With MS-PBEl, we obtain for Pt₂Nb (Immm) a formation enthalpy of -0.8 eV atom⁻¹.